Within HSE06 hybrid DFT, InPbI₂Br (Cm) (in the unit cell of InSnI₂Br) is found to have a calculated minimum direct band gap of 2.142 eV.
Sc₂FeRuIn₂ (Amm2) was studied in HSE06 hybrid DFT, where its formation energy from the elements equals -0.20 eV per atom.